[r2SCAN] lanthanum tungsten nitride (LaWN₃) in #161: maximum polar-mode LO frequency ω_LO = 825 cm-1
[r2SCAN+U and PBEsol+U] In₃VO₆ in #148: maximum polar-mode LO frequency ω_LO = 636 cm-1